DFT results

DyZnAsO (space group P4/nmm) was studied in HSE06 (remark: 4f levels left out), where its theoretical band gap equals 1.76 eV.